Relaxed structures from a DFT study of As on Si's site next to Zn on Si's site in Si (Fd-3m)

They can include metastable forms and reference structures, such as a clean host or a free molecule. Learned potentials proposed many of the starting structures, and made any amorphous part.

A periodic cell (AsSi214Zn, net moment 1 μB), relaxed in HSE06:
216
Lattice="16.3327 0 0 0 0 16.3327 0 -16.3327 0" pbc="T T T"
Si 0.681 -15.652 0.682
Si 6.123 -15.653 0.675
Si 11.563 -15.651 0.682
Si 3.404 -12.932 0.676
Si 8.845 -12.93 0.68
Si 14.289 -12.927 0.683
Si 0.681 -10.207 0.682
Si 6.125 -10.209 0.679
Si 11.569 -10.206 0.683
Si 3.406 -7.489 0.679
Si 8.848 -7.485 0.682
Si 14.292 -7.481 0.683
Si 0.682 -4.765 0.681
Si 6.129 -4.766 0.68
Si 11.57 -4.763 0.685
Si 3.404 -2.043 0.679
Si 8.849 -2.042 0.681
Si 14.29 -2.042 0.683
Si 4.765 -14.292 2.037
Si 10.206 -14.289 2.044
Si 15.652 -14.288 2.039
Si 2.044 -11.563 2.031
Si 7.486 -11.568 2.042
Si 12.93 -11.566 2.046
Si 4.767 -8.847 2.042
Si 10.21 -8.844 2.044
Si 15.653 -8.848 2.041
Si 2.046 -6.126 2.038
Si 7.49 -6.124 2.044
Si 12.933 -6.121 2.047
Si 4.769 -3.403 2.038
Si 10.208 -3.402 2.044
Si 15.656 -3.401 2.041
Si 2.045 -0.679 2.04
Si 7.492 -0.68 2.035
Si 12.928 -0.678 2.04
Si 8.848 -15.651 3.404
Si 14.291 -15.651 3.399
Si 3.406 -15.65 3.399
Si 0.681 -12.913 3.385
Si 6.126 -12.931 3.401
Si 11.569 -12.929 3.405
Si 3.406 -10.209 3.4
Si 8.848 -10.207 3.403
Si 14.292 -10.205 3.407
Si 0.687 -7.492 3.397
Si 6.128 -7.485 3.404
Si 11.572 -7.482 3.406
Si 3.407 -4.765 3.398
Si 8.849 -4.762 3.407
Si 14.299 -4.759 3.408
Si 0.685 -2.041 3.401
Si 6.137 -2.041 3.39
Si 11.569 -2.038 3.403
Si 2.043 -14.262 4.734
Si 4.78 -0.684 4.745
Si 7.486 -14.291 4.764
Si 12.932 -14.291 4.764
Si 4.768 -11.568 4.762
Si 10.209 -11.567 4.765
Si 15.654 -11.57 4.765
Si 2.046 -8.851 4.762
Si 7.49 -8.844 4.764
Si 12.933 -8.842 4.767
Si 4.766 -6.125 4.764
Si 10.214 -6.121 4.768
Si 15.66 -6.133 4.756
Si 2.056 -3.397 4.757
Si 7.484 -3.403 4.765
Si 12.934 -3.397 4.764
Si 10.21 -0.68 4.768
Si 15.662 -0.668 4.756
Si 6.122 -15.653 6.122
Si 11.575 -15.651 6.13
Si 0.702 -15.622 6.087
Si 3.406 -12.928 6.119
Si 8.848 -12.93 6.123
Si 14.29 -12.933 6.13
Si 0.682 -10.208 6.124
Si 6.13 -10.209 6.123
Si 11.57 -10.204 6.125
Si 3.407 -7.491 6.124
Si 8.85 -7.481 6.126
Si 14.299 -7.481 6.129
Si 0.706 -4.777 6.112
Si 6.118 -4.759 6.13
Si 11.578 -4.758 6.131
Si 3.415 -2.021 6.107
Si 8.845 -2.041 6.126
Si 14.31 -2.031 6.125
Si 15.63 -3.463 7.429
Si 2.032 -0.661 7.41
Si 4.764 -14.289 7.485
Si 10.206 -14.292 7.487
Si 15.668 -14.295 7.481
Si 2.045 -11.569 7.483
Si 7.49 -11.568 7.485
Si 12.929 -11.567 7.486
Si 4.769 -8.851 7.485
Si 10.208 -8.845 7.486
Si 15.656 -8.848 7.488
Si 2.056 -6.132 7.492
Si 7.484 -6.124 7.485
Si 12.933 -6.126 7.491
Si 4.746 -3.402 7.487
Si 10.206 -3.402 7.487
Si 7.48 -0.683 7.486
Si 12.936 -0.687 7.494
Si 3.388 -15.668 8.812
Si 8.842 -15.654 8.845
Si 0.679 -12.925 8.845
Si 6.126 -12.929 8.842
Si 11.557 -12.918 8.845
Si 3.404 -10.209 8.846
Si 8.849 -10.208 8.846
Si 14.29 -10.206 8.847
Si 0.685 -7.488 8.847
Si 6.137 -7.498 8.847
Si 8.845 -4.763 8.848
Zn 0.773 -2.046 8.839
Si 6.116 -2.046 8.843
Si 11.565 -2.04 8.849
Si 14.254 -15.605 8.852
Si 11.569 -7.486 8.851
Si 3.415 -4.782 8.867
Si 14.308 -4.766 8.858
Si 2.037 -14.306 10.186
Si 7.477 -14.297 10.206
Si 12.906 -14.265 10.223
Si 4.76 -11.576 10.205
Si 10.2 -11.567 10.211
Si 15.652 -11.565 10.208
Si 7.492 -8.854 10.209
Si 2.045 -8.849 10.209
Si 12.927 -8.849 10.211
Si 4.779 -6.144 10.205
Si 10.21 -6.121 10.208
Si 15.661 -6.134 10.221
Si 2.03 -3.48 10.226
Si 7.48 -3.403 10.206
Si 12.936 -3.396 10.202
Si 4.736 -0.694 10.194
Si 10.202 -0.68 10.209
As 15.624 -0.666 10.223
Si 6.107 -15.665 11.556
Si 0.673 -15.615 11.606
Si 11.557 -15.649 11.573
Si 3.393 -12.942 11.563
Si 8.838 -12.934 11.567
Si 14.286 -12.916 11.574
Si 0.681 -10.207 11.57
Si 6.123 -10.213 11.568
Si 11.563 -10.207 11.571
Si 3.406 -7.49 11.572
Si 8.848 -7.484 11.57
Si 14.29 -7.491 11.571
Si 0.701 -4.802 11.599
Si 6.122 -4.767 11.569
Si 11.574 -4.759 11.571
Si 3.386 -2.076 11.551
Si 8.842 -2.044 11.568
Si 14.254 -2.037 11.616
Si 4.759 -14.298 12.923
Si 10.199 -14.288 12.933
Si 2.041 -11.572 12.927
Si 7.483 -11.571 12.93
Si 12.923 -11.562 12.937
Si 4.765 -8.851 12.93
Si 10.206 -8.845 12.933
Si 15.652 -8.85 12.934
Si 7.486 -6.124 12.93
Si 12.932 -6.125 12.93
Si 4.762 -3.403 12.931
Si 10.206 -3.401 12.929
Si 15.667 -3.408 12.927
Si 2.036 -0.703 12.915
Si 7.477 -0.682 12.925
Si 15.636 -14.269 12.952
Si 2.043 -6.155 12.959
Si 12.906 -0.666 12.957
Si 3.393 -15.658 14.279
Si 8.838 -15.654 14.288
Si 14.286 -15.647 14.306
Si 0.682 -12.92 14.301
Si 6.121 -12.934 14.287
Si 11.564 -12.929 14.293
Si 3.404 -10.212 14.289
Si 8.845 -10.208 14.291
Si 14.289 -10.205 14.295
Si 0.681 -7.504 14.309
Si 6.126 -7.488 14.29
Si 11.569 -7.484 14.293
Si 3.405 -4.769 14.293
Si 8.848 -4.765 14.291
Si 14.29 -4.759 14.289
Si 0.679 -2.043 14.297
Si 6.126 -2.046 14.292
Si 11.557 -2.044 14.303
Si 2.041 -14.295 15.649
Si 7.483 -14.291 15.65
Si 4.764 -11.572 15.649
Si 4.76 -0.683 15.645
Si 12.923 -14.285 15.659
Si 10.206 -11.567 15.655
Si 15.649 -11.564 15.658
Si 2.044 -8.857 15.659
Si 7.486 -8.847 15.653
Si 12.93 -8.843 15.656
Si 4.768 -6.126 15.653
Si 10.209 -6.124 15.655
Si 15.653 -6.124 15.651
Si 2.045 -3.406 15.653
Si 7.489 -3.404 15.653
Si 12.929 -3.402 15.655
Si 10.2 -0.678 15.655
Si 15.652 -0.681 15.656

A periodic cell (AsSi214Zn, charge -1), relaxed in HSE06:
216
Lattice="16.3327 0 0 0 0 16.3327 0 -16.3327 0" pbc="T T T"
Si 0.681 -15.653 0.683
Si 6.122 -15.652 0.678
Si 11.569 -15.653 0.682
Si 3.403 -12.931 0.679
Si 8.846 -12.931 0.68
Si 14.291 -12.931 0.682
Si 0.681 -10.21 0.678
Si 6.124 -10.208 0.68
Si 11.569 -10.208 0.68
Si 3.402 -7.485 0.681
Si 8.846 -7.485 0.68
Si 14.291 -7.484 0.678
Si 0.68 -4.763 0.681
Si 6.123 -4.764 0.681
Si 11.569 -4.765 0.679
Si 3.401 -2.042 0.681
Si 8.848 -2.042 0.678
Si 14.291 -2.043 0.683
Si 4.762 -14.293 2.041
Si 10.208 -14.292 2.042
Si 15.652 -14.292 2.043
Si 2.042 -11.563 2.035
Si 7.485 -11.569 2.041
Si 12.93 -11.57 2.042
Si 15.652 -8.853 2.035
Si 4.763 -8.846 2.042
Si 10.208 -8.846 2.041
Si 2.042 -6.124 2.044
Si 7.484 -6.125 2.042
Si 12.931 -6.124 2.041
Si 4.762 -3.404 2.044
Si 10.201 -3.404 2.035
Si 15.653 -3.403 2.046
Si 2.041 -0.683 2.046
Si 7.491 -0.681 2.035
Si 12.93 -0.681 2.043
Si 3.404 -15.652 3.404
Si 8.848 -15.652 3.404
Si 14.299 -15.66 3.409
Si 0.683 -12.919 3.39
Si 6.124 -12.931 3.402
Si 11.571 -12.932 3.404
Si 3.402 -10.206 3.403
Si 8.846 -10.208 3.402
Si 14.291 -10.21 3.404
Si 0.678 -7.495 3.393
Si 6.121 -7.483 3.405
Si 11.569 -7.485 3.402
Si 3.394 -4.756 3.411
Si 8.845 -4.764 3.403
Si 14.29 -4.766 3.404
Si 0.681 -2.043 3.411
Si 6.133 -2.039 3.393
Si 11.557 -2.045 3.39
Si 2.035 -14.276 4.747
Si 12.914 -3.397 4.747
Si 7.485 -14.293 4.764
Si 12.934 -14.295 4.764
Si 4.763 -11.568 4.763
Si 10.208 -11.57 4.762
Si 15.653 -11.572 4.765
Si 2.042 -8.844 4.764
Si 7.484 -8.846 4.763
Si 12.931 -8.847 4.764
Si 4.76 -6.121 4.766
Si 10.207 -6.125 4.763
Si 15.66 -6.135 4.753
Si 2.038 -3.399 4.783
Si 7.482 -3.404 4.764
Si 4.773 -0.689 4.753
Si 10.21 -0.682 4.765
Si 15.655 -0.684 4.779
Si 0.715 -15.651 6.112
Si 6.121 -15.652 6.122
Si 11.577 -15.656 6.131
Si 3.405 -12.932 6.121
Si 8.847 -12.931 6.123
Si 14.294 -12.939 6.131
Si 0.68 -10.207 6.125
Si 6.123 -10.206 6.124
Si 11.569 -10.208 6.123
Si 3.394 -7.477 6.132
Si 8.845 -7.485 6.124
Si 14.29 -7.483 6.122
Si 0.65 -4.764 6.123
Si 6.115 -4.756 6.132
Si 11.571 -4.766 6.121
Si 14.289 -2.077 6.112
Si 3.402 -2.012 6.124
Si 8.845 -2.042 6.125
Si 4.779 -14.276 7.491
Si 10.207 -14.293 7.484
Si 15.672 -14.305 7.48
Si 2.044 -11.569 7.482
Si 7.491 -11.563 7.484
Si 12.932 -11.569 7.484
Si 10.201 -8.853 7.484
Si 4.762 -8.844 7.484
Si 15.653 -8.842 7.485
Si 2.038 -6.104 7.488
Si 7.482 -6.124 7.484
Si 12.914 -6.14 7.491
Si 4.743 -3.399 7.488
Si 10.208 -3.405 7.482
Si 15.633 -3.412 7.476
Si 2.05 -0.661 7.476
Si 7.48 -0.683 7.485
Si 12.944 -0.701 7.48
Si 3.414 -15.651 8.811
Si 8.843 -15.653 8.845
Si 14.261 -15.623 8.85
Si 0.681 -12.93 8.845
Si 6.136 -12.919 8.843
Si 11.56 -12.922 8.843
Si 3.401 -10.207 8.846
Si 8.848 -10.21 8.845
Si 14.291 -10.205 8.844
Si 0.681 -7.477 8.845
Si 6.133 -7.495 8.848
Si 11.557 -7.497 8.843
Si 8.845 -4.763 8.846
Si 14.289 -4.776 8.811
Zn 0.738 -2.1 8.788
Si 6.115 -2.043 8.845
Si 11.568 -2.042 8.845
Si 3.402 -4.764 8.876
Si 2.046 -14.305 10.187
Si 7.483 -14.292 10.207
Si 12.912 -14.274 10.215
Si 4.761 -11.572 10.205
Si 10.204 -11.566 10.208
Si 15.654 -11.566 10.205
Si 7.491 -8.853 10.207
Si 2.041 -8.842 10.205
Si 12.93 -8.845 10.207
Si 4.773 -6.135 10.198
Si 10.21 -6.123 10.205
Si 15.655 -6.109 10.203
Si 2.05 -3.412 10.226
Si 7.48 -3.403 10.205
Si 12.944 -3.408 10.187
Si 4.747 -0.684 10.203
Si 10.204 -0.683 10.205
As 15.648 -0.678 10.21
Si 6.117 -15.66 11.56
Si 11.56 -15.651 11.569
Si 0.676 -15.623 11.597
Si 3.395 -12.939 11.565
Si 8.844 -12.931 11.567
Si 14.289 -12.922 11.569
Si 0.681 -10.205 11.567
Si 6.122 -10.21 11.568
Si 11.569 -10.206 11.567
Si 3.404 -7.483 11.569
Si 8.848 -7.484 11.568
Si 14.299 -7.479 11.56
Si 0.715 -4.776 11.569
Si 6.121 -4.766 11.569
Si 11.577 -4.756 11.565
Si 3.414 -2.077 11.569
Si 8.843 -2.043 11.567
Si 14.261 -2.038 11.597
Si 4.762 -14.295 12.925
Si 10.204 -14.289 12.932
Si 15.644 -14.274 12.947
Si 2.042 -11.569 12.927
Si 7.484 -11.57 12.929
Si 12.927 -11.565 12.932
Si 4.762 -8.847 12.928
Si 10.208 -8.845 12.929
Si 15.652 -8.844 12.929
Si 2.035 -6.14 12.944
Si 7.485 -6.124 12.928
Si 12.934 -6.124 12.925
Si 4.779 -3.397 12.944
Si 10.207 -3.404 12.927
Si 15.672 -3.408 12.915
Si 2.046 -0.701 12.915
Si 7.483 -0.681 12.929
Si 12.912 -0.673 12.947
Si 3.395 -15.656 14.282
Si 8.844 -15.653 14.29
Si 14.289 -15.651 14.299
Si 0.683 -12.922 14.299
Si 6.122 -12.933 14.288
Si 11.568 -12.93 14.291
Si 3.403 -10.208 14.29
Si 8.846 -10.208 14.29
Si 14.291 -10.206 14.29
Si 0.683 -7.497 14.301
Si 6.124 -7.485 14.29
Si 11.571 -7.484 14.288
Si 3.405 -4.766 14.288
Si 8.847 -4.765 14.29
Si 14.294 -4.756 14.282
Si 0.681 -2.042 14.29
Si 6.136 -2.045 14.301
Si 11.56 -2.045 14.299
Si 15.653 -6.123 15.648
Si 4.761 -0.682 15.648
Si 2.042 -14.293 15.652
Si 7.484 -14.292 15.651
Si 12.927 -14.289 15.655
Si 4.763 -11.57 15.65
Si 10.207 -11.568 15.652
Si 15.65 -11.566 15.654
Si 2.042 -8.853 15.657
Si 7.485 -8.846 15.651
Si 12.93 -8.846 15.651
Si 4.763 -6.125 15.652
Si 10.208 -6.125 15.65
Si 2.044 -3.405 15.651
Si 7.491 -3.404 15.657
Si 12.932 -3.404 15.652
Si 10.204 -0.679 15.654
Si 15.654 -0.683 15.654
